Calculated properties

Formula, Symmetry, Functional, Result
Rb₃Sr₂PaSe₆, C2/m, r²SCAN+rVV10, electron DOS mass m_de 23 m₀; effective density of states in the conduction band at room temperature 2.8e+21 per cm³; energy distance from the lowest conduction band to the next 0.16 eV; effective hole mass 2.9 m₀; hole DOS effective mass 6.4 m₀; N_v at room temperature 4e+20 per cm³
ordered Cs₀.₅RbLi₀.₅O, Pnnm, r²SCAN+rVV10, electron DOS mass m_de 0.39 m₀; effective density of states in the conduction band at room temperature 6.2e+18 per cm³; energy distance from the lowest conduction band to the next 1.01 eV; effective hole mass 5.1 m₀; hole DOS effective mass 10 m₀; N_v at room temperature 8.1e+20 per cm³
CaPb₂PuO₆, P2₁/c, DFT (r2SCAN), electron DOS mass m_de 6.6 m₀; effective density of states in the conduction band at room temperature 4.3e+20 per cm³; spacing of the two lowest conduction bands in the spin channel of the CBM 0.00 eV; spin splitting between the conduction band edges 0.59 eV; effective hole mass 4.7 m₀; hole DOS effective mass 3.8 m₀
MgMnVF6, P42nm, r²SCAN+U, electron DOS mass m_de 0.35 m₀; effective density of states in the conduction band at room temperature 5.2e+18 per cm³; spacing of the two lowest conduction bands in the spin channel of the CBM 1.53 eV; spin splitting between the conduction band edges 0.22 eV; hole DOS effective mass 13 m₀; N_v at room temperature 1.2e+21 per cm³
ScAl₂B₂₈, P1, DFT (r2SCAN), electron DOS mass m_de 1.5 m₀; effective density of states in the conduction band at room temperature 4.4e+19 per cm³; energy distance from the lowest conduction band to the next 0.25 eV; effective hole mass 2.1 m₀; hole DOS effective mass 4.5 m₀; N_v at room temperature 2.4e+20 per cm³
K₃Ca₂BiO₆, C2/m, DFT (r2SCAN), electron DOS mass m_de 0.61 m₀; effective density of states in the conduction band at room temperature 1.2e+19 per cm³; energy distance from the lowest conduction band to the next 3.85 eV; effective hole mass 4.9 m₀; hole DOS effective mass 9.4 m₀; N_v at room temperature 7.2e+20 per cm³
RbAgFeCl₅, C2/c, r²SCAN+U+rVV10, electron DOS mass m_de 16 m₀; effective density of states in the conduction band at room temperature 1.6e+21 per cm³; spacing of the two lowest conduction bands in the spin channel of the CBM 0.00 eV; effective hole mass 3.1 m₀; hole DOS effective mass 5.5 m₀; N_v at room temperature 3.2e+20 per cm³
C₂₂H₁₉NOSe, P1, r²SCAN+rVV10, electron DOS mass m_de 7.4 m₀; effective density of states in the conduction band at room temperature 5e+20 per cm³; energy distance from the lowest conduction band to the next 0.59 eV; effective hole mass 14 m₀; hole DOS effective mass 9.7 m₀; N_v at room temperature 7.6e+20 per cm³
Nd3AgSiS7, P63, DFT (r2SCAN), electron DOS mass m_de 1.6 m₀; effective density of states in the conduction band at room temperature 5.1e+19 per cm³; energy distance from the lowest conduction band to the next 0.53 eV; effective hole mass 1.5 m₀; hole DOS effective mass 2.4 m₀; N_v at room temperature 9.3e+19 per cm³
ZnSnSbAs, R3m, r²SCAN+rVV10, electron DOS mass m_de 0.44 m₀; effective density of states in the conduction band at room temperature 7.4e+18 per cm³; energy distance from the lowest conduction band to the next 0.82 eV; effective hole mass 0.24 m₀; hole DOS effective mass 0.70 m₀; N_v at room temperature 1.5e+19 per cm³
C₁₂H₂₄Cl₂CuN₄O₁₈Sr₂, P1̄, r²SCAN+rVV10, electron DOS mass m_de 14 m₀; effective density of states in the conduction band at room temperature 1.4e+21 per cm³; spacing of the two lowest conduction bands in the spin channel of the CBM 0.59 eV; spin splitting between the conduction band edges 0.57 eV; hole DOS effective mass 11 m₀; N_v at room temperature 8.7e+20 per cm³
sodium trichloromercurate (NaHgCl₃), Pnma, r²SCAN+rVV10, electron DOS mass m_de 0.57 m₀; effective density of states in the conduction band at room temperature 1.1e+19 per cm³; energy distance from the lowest conduction band to the next 0.36 eV; effective hole mass 2.8 m₀; hole DOS effective mass 4.5 m₀; N_v at room temperature 2.4e+20 per cm³
C₄H₇N₃O₃, P2₁/c, r²SCAN+rVV10, electron DOS mass m_de 8.4 m₀; effective density of states in the conduction band at room temperature 6.1e+20 per cm³; energy distance from the lowest conduction band to the next 0.00 eV; hole DOS effective mass 34 m₀; N_v at room temperature 4.9e+21 per cm³; E(VB) − E(VB−1) 0.00 eV
Cs₄NaPa₃Se₈, R3̄m, r²SCAN+rVV10, electron DOS mass m_de 1.1 m₀; effective density of states in the conduction band at room temperature 2.8e+19 per cm³; spacing of the two lowest conduction bands in the spin channel of the CBM 0.00 eV; hole DOS effective mass 15 m₀; N_v at room temperature 1.4e+21 per cm³; ΔE to next VB (same spin) 0.02 eV
Ac6CmO12, R-3, DFT (r2SCAN), electron DOS mass m_de 4.5 m₀; effective density of states in the conduction band at room temperature 2.4e+20 per cm³; spacing of the two lowest conduction bands in the spin channel of the CBM 0.00 eV; spin splitting between the conduction band edges 1.74 eV; effective hole mass 7.2 m₀; hole DOS effective mass 13 m₀
C₄₂H₂₂N₈O₂, C2, r²SCAN+rVV10, electron DOS mass m_de 2.9 m₀; effective density of states in the conduction band at room temperature 1.3e+20 per cm³; energy distance from the lowest conduction band to the next 0.06 eV; hole DOS effective mass 11 m₀; N_v at room temperature 9.6e+20 per cm³; E(VB) − E(VB−1) 0.28 eV